Calculated properties

[DFT-r2SCAN] BiGaO3 (#161): gap slope with pressure = -12.8 meV/GPa, computed gap slope with log volume = 1.44 eV, computed least direct gap slope with log volume = 1.21 eV, hydrostatic bulk modulus = 113 GPa